DFT results

CsGaIn₅Pt₃ (Pmmn)
functional: r²SCAN+rVV10
V/N: 24.9 Å3/atom

Fe₂Pt (I4/mmm), (101) slab
functional: DFT-r2SCAN
electron work function: 4.26 eV

Pr₃SbSe₃ (C2)
functional: DFT-HSE06
remark: 4f levels left out
calculated E_gap: 0.76 eV

GdCd11AsO8S3 (P1)
functional: DFT-r2SCAN
bulk modulus K: 66 GPa